Compound	Symmetry	Method	Computed Eg [eV]	observed
MgBe3Te4	Pmn21	HSEsol	2.93	-
Mo1 N4 Nb3	P-6m2	r²SCAN	0.00	-
Cs2 Ga1 Lu1 O4	P1	r²SCANh	3.95	-
Ge1 N1 Sc2 Zr1	Cmcm	r²SCAN	0.00	-
Pd2HfSe2S4	P-3m1	HSE06	0.83	-
tetraindium triselenide	Pnma	HSE06	1.27	In4Se3 (orthorhombic, Pnnm): band gap = 0.64 eV (direct)
Na3 S3 Sb1 Se1	R3c	DD-r²SCANH with spin-orbit coupling	3.46	-
Ge1 Os2 S4 Si1	P1	HSE06	0.28	-
Cd1 In1 P1 S1	P3m1	HSE06	1.23	-
Br4 Cl2 Fe4 O10 Pb1 Sr6	P-4m2	r²SCAN+U	1.96	-
Ag1 Na1 S3 Si1	Cc	revTPSS	2.33	-
Au3 Bi4 Lu3	I-43d	HSE06	0.54	-
Ag1 S2 Ta1	P6_3/mmc	HSE06	0.00	-
Ba3 La4 O9	R3	TASK	4.93	-
C1 F1 Sc2	P4/mmm	r²SCAN	0.00	-
I2 Mg1 Sb2	R-3m	HSE06+D3	1.54	-